Simulation summary

When α-Zr (P63/mmc) is calculated with PBE (remark: doubtful), the average nearest-neighbor distance is 3.187 Å and the mean Zr-site bond distance (CN = 12) is 3.205 Å.
We ran HSE03 on ordered Zr₀.₂₅Ti₀.₇₅O₂ (C222, No. 21) and found that its theoretical band gap is 3.49 eV.
We ran RPBE on tungsten monophosphide (P-6m2, No. 187) and found that its mean density of states in a window of roughly ±0.2 eV centred on E_F is 0.407 states/eV per atom and its Fermi-surface average of v_F is 6.461 10⁵ m/s.
When CuAu-ordered In₀.₅Ga₀.₅Sb (P-4m2, No. 115) is calculated with revPBE, the heat of formation is -0.15 eV/atom.
We ran PBE on an atomically thin sheet of SnPt₂Te₆ and found that its ionization energy is 4.72 eV.
We ran PBEsol on CdTiSb₂ (R3m, No. 160) and found that its heat of formation is 0.11 eV/atom.
We ran MACE-MPA-0 (machine-learned potential) on ordered MnS₀.₈Se₀.₂ (R3m, No. 160) and found that its volume is 23.6 Å³ per atom.
We ran HSE06@PBE on Ruddlesden–Popper Li₂SrNb₂O₇ (Cmcm, No. 63) (biaxial ε_∥ = +1.5%, (001) plane) and found that its theoretical band gap is 3.68 eV.
We ran PBEsol on an atomically thin sheet of nickelous oxide (biaxially strained in plane by +1.5%) and found that its mean density of states in a window of roughly ±0.2 eV centred on E_F is 0.694 states/eV per atom, its spin polarization near the Fermi level is -43.10 %, its maximum site-projected spin moment is 0.889 μ_B, its strain energy is 10.73 meV/atom and its mean normal membrane stress (tension positive) is 3.093 N/m.
We ran SevenNet-0 (machine-learned potential) on In₂GaAlAs₄ (P3m1, No. 156) and found that its heat of formation is -0.31 eV/atom.
When TiSiO4 (Cmmm) is calculated with PBEsol (remark: doubtful), the static dielectric constant κ is 102.3. As measured, Ti0.5Si0.5O2 (alloy) has a static permittivity of 23 (sol-gel film calcined at 600 C, 0.5 kHz to 13 MHz, approximate).
We ran GFN1-xTB (tight binding) on NbMo₃S₇Se (P3m1, No. 156) (at a pressure of 2 GPa) and found that its mean density of states in a window of roughly ±0.4 eV centred on E_F is 0.286 states/eV per atom.
When CuMo₃ (R-3m, No. 166) is calculated with SevenNet-0 (machine-learned potential), the volume is 14.9 Å³ per atom.
We ran PBE on ScCo₃Al₉ (R32, No. 155) and found that its heat of formation is -0.44 eV/atom.
We ran MACE-MPA-0 (machine-learned potential) on RuNi₂Si (Fm-3m, No. 225) and found that its lowest ω_opt(Γ) (< 0 if imaginary) is 143.4 cm-1.
We ran r2SCAN on Al₂Mo (P-3m1, No. 164) and found that its theoretical band gap is 0.00 eV. Experiment gives Al2Mo (phase not stated) a band gap of 0 eV (metallic, no gap).
When ordered Ta₀.₅Nb₀.₅S₄ (P422, No. 89) is calculated with LDA, the heat of formation is -0.87 eV/atom.
When ZrW₂MoN₄ (P3m1, No. 156) (+2% axial strain in the [11-20] direction) is calculated with PET-OMAD-S (machine-learned potential), the volume is 10.5 Å³ per atom.
When PdCoB₂ (Pmn2₁, No. 31) is calculated with PET-OMat-S (machine-learned potential), the shear modulus (VRH average) is 81.82 GPa and the Young's modulus E in the Hill approximation is 220.1 GPa.
We ran PBE+U on Li₄Mn₃CoO₈ (P2, No. 3) and found that its net magnetization is 0.25 Bohr magnetons per atom.
We ran PET-OMat-S (machine-learned potential) on BaRu₂Sb₂S (P4/mmm, No. 123) and found that its C11 is 160.1 GPa, its C12 is 70.00 GPa, its C13 is 42.17 GPa, its C33 is 74.71 GPa and its C44 is 13.96 GPa.
When PtCu₂Al (R-3m, No. 166) is calculated with PBEsol, the heat of formation is -0.16 eV/atom.
When La₂PbHfO₆ (R-3, No. 148) is calculated with r2SCAN, the electron effective mass m* is 1.93 m0.
When Ti₂BiAlO₆ (P4/mmm, No. 123) (at a pressure of 7.5 GPa) is calculated with r2SCAN, the a is 3.856 Å, the unit cell dimension c is 7.723 Å, the mass per unit volume is 6.185 g cm⁻³, the average nearest-neighbor distance is 2.075 Å, the minimum first-shell distance around Ti is 1.898 Å and the maximum distance from Ti to its first-shell neighbors is 1.964 Å.